First-principles data

compound	space group	system	functional	remark	result
(111) face of bare palladium	-	ordered monolayer of the carboxylic acid C11H5F17O2 (R-COOH → RCOO* + ½ H2, R = 1H,1H,2H,2H-perfluorodecyl), 2.54 × 10¹⁴ molecules/cm², 1 per cell	optB88-vdW on rev-vdW-DF2 geometries	not checked against measurements; r2SCAN+rVV10's magnetism here may be an artefact; noisy by about 0.05 eV	work function of the bare surface 5.58 eV
Si0.5Ge0.5(100)-(2×1), with one Cl on each dimer atom	-	O atom (in OH; bonded to H, and to 2 Si of the surface) of reacted H2O2 (split into 2 × OH (on Si)), coverage 0.82 per nm²	r2SCAN ΔSCF on r2SCAN+rVV10 geometries	one random arrangement of the alloy; other products may be lower	O 1s core ionization energy (relative to the vacuum level of the surface with no adsorbate, calibrated using one experimental peak) 538.49 eV
rhombohedral Bi2Se3	R-3m	Be on Bi's site	DD-RSH-CAM	spin-orbit coupling matters here, and is left out; a charge may not be stable; this method missed its lab check	(+/-) thermodynamic transition level above the valence band edge 0.04 eV; (+/-) thermodynamic transition level below the conduction band edge 0.71 eV
SrTiO₃-based perovskite alloy with 1 Ba on the Sr sublattice and 1 Zr on the Ti sublattice per 8 formula units	-	one quasi-random cell, stress-free, space group R3, pseudocubic axes a ≤ b ≤ c	PBEsol on r2SCAN+rVV10 geometries	this method missed its lab check	high-frequency dielectric constant along a 5.81; high-frequency dielectric constant along b 5.81; ε^∞_cc 5.81